DFT results

[r2SCAN meta-GGA] trigonal Fe3CoPdMn (space group P3m1, #156): electronic density of states near the Fermi level (within about 0.2 eV) = 0.635 states/eV per atom, spin polarisation near the Fermi level = -58.31 %, max. atomic spin moment m_s = 3.711 Bohr magnetons, orbital contribution to the magnetic moment of the most magnetic element = 0.009 Bohr magnetons
[DFT-LDA] monoclinic Fe3PtNi4 (space group C2/m, #12), biaxial ε_∥ = -4.5%, (010) plane: electronic density of states near the Fermi level (within about 0.2 eV) = 0.976 states/eV per atom, spin polarisation near the Fermi level = -38.83 %, max. atomic spin moment m_s = 2.584 Bohr magnetons